Calculated properties

When a (100) slab of SnRu2U2 in No. 127 (d_slab = 3.7 Å) is calculated with HSE06, the work function Φ is 3.06 eV.
We ran HSE12 on a (101) slab of Mo4Ta5 in No. 139 (d_slab = 12.1 Å) and found that its work function Φ is 3.76 eV.
When a (101) slab of ordered Ta2Ge0.5Si0.5 in No. 124 (d_slab = 3.9 Å) is calculated with r2SCAN, the work function Φ is 4.24 eV.
When a (100)-oriented film of Rh8Cr (~8 Å slab cut parallel to {110} of the cubic parent structure, with Au occupying the outermost Rh sites) is calculated with PBEsol, the work function Φ is 5.18 eV.
We ran PBEsol on a (100) slab of Pt4Si in No. 129 (d_slab = 5.9 Å) and found that its work function Φ is 5.39 eV.
When a (11-20) slab of AlB2 in No. 191 (d_slab = 4.5 Å) is calculated with HSE06 (remark: doubtful), the work function Φ is 5.06 eV.
When a (101)-oriented film of Co2Fe6N (≈8-Å-thick layer with the outermost Co substituted by Ni, indices in the ordered crystal's lattice basis) is calculated with HSE06, the work function Φ is 4.66 eV.
When the (010) surface of Ca2YAu2AgIn3 in Amm2 (6.8 Å film) is calculated with HSE06, the work function Φ is 2.99 eV.
When a (010) slab of PdSr2Ge2 in No. 12 (d_slab = 6.6 Å) is calculated with vdW-DF3-opt2, the work function Φ is 3.55 eV.
We ran HSE06 on a (10-10) slab of ZrHf2C2N in No. 164 (d_slab = 5.6 Å) and found that its work function Φ is 4.37 eV.
When the (001) surface of Mo6Ag in Fmmm (15.8 Å film) is calculated with PBEsol, the work function Φ is 4.68 eV.
We ran r2SCAN on a (11-20) slab of InAgAu2Co in No. 156 (d_slab = 6.5 Å) (remark: doubtful: the cells may differ in a second way, such as a distortion that only some of them made, so their differences needn't come from the stated change) and found that its work function Φ is 4.44 eV.
We ran LDA on a (110) slab of BiSnInMg in No. 99 (d_slab = 12.2 Å) (remark: doubtful: the cells may differ in a second way, such as a distortion that only some of them made, so their differences needn't come from the stated change) and found that its work function Φ is 4.27 eV.
When a (110)-oriented film of Al5Cu (~9 Å slab cut parallel to {111} of the cubic parent structure, with In occupying the outermost Al sites) is calculated with r2SCAN, the work function Φ is 4.12 eV.
When the (0001) surface of Ta2MoCo9 in P-3m1 (18.6 Å film) is calculated with r2SCAN, the work function Φ is 5.08 eV.
When a (110) slab of PdNbSi in No. 62 (d_slab = 4.9 Å) is calculated with HSE06, the work function Φ is 4.51 eV.
When a (100) slab of In2ZnPd2 in No. 127 (d_slab = 10.3 Å) is calculated with PBEsol, the work function Φ is 4.50 eV.
When the (10-10) surface of Sc3FeIn3Ge2 in P-62m (6.1 Å film) is calculated with r2SCAN+SOC, the work function Φ is 3.81 eV.
When the (0001) surface of Pt8Ag in P-31m (20.4 Å film) is calculated with LDA, the work function Φ is 6.03 eV.
When the (110) surface of VAlO3 in P21/m (10.4 Å film) is calculated with PBEsol (remark: not the ground state), the work function Φ is 4.49 eV.
We ran PBEsol on a (001) slab of β-FeBiO3 (d_slab = 8.1 Å) (remark: not the ground state) and found that its work function Φ is 4.67 eV. When FeBiO3 (R3c) is measured, the work function is 4.8 eV.
We ran HSE06 on As_Se (site 3 of 10) in a sheet of PtSn2Hf2Se10 (10% As doping) (remark: doubtful) and found that its work function Φ is 5.82 eV.
When a (100) slab of Bi4Sc5Se in No. 139 (d_slab = 8.3 Å) is calculated with HISS, the work function Φ is 3.73 eV.
When a sheet of TaMoS3Te in P2/m (1 layer) is calculated with r2SCAN+SOC (remark: doubtful), the work function Φ is 4.95 eV.
We ran r2SCAN on a (110) slab of FeB-type TiB (d_slab = 6.8 Å) and found that its work function Φ is 3.84 eV.
We ran HSE06 on a (100) slab of PdLaGe2Si in No. 107 (d_slab = 8.9 Å) and found that its work function Φ is 3.73 eV.
When S_I in a sheet of PtLaI (on 1 of 8 sublattice sites) is calculated with PBEsol (remark: doubtful), the work function Φ is 4.70 eV.
When the (001) surface of RhSb in Pnma (9.5 Å film) is calculated with HSEsol (remark: doubtful), the work function Φ is 4.85 eV.
We ran r2SCAN+SOC on a (10-10) slab of SnRh2Ba in No. 194 (d_slab = 11.8 Å) and found that its work function Φ is 3.08 eV.
When a (001) slab of BiRuPb2O6 in No. 14 (d_slab = 16.6 Å) is calculated with vdW-DF2 (remark: not the ground state), the work function Φ is 4.58 eV.
When a (11-20) slab of Ga3ZnCo4 in No. 166 (d_slab = 6.0 Å) is calculated with PBEsol, the work function Φ is 4.91 eV.
When a (110) slab of AgZr4 in No. 87 (d_slab = 5.0 Å) is calculated with r2SCAN, the work function Φ is 3.31 eV.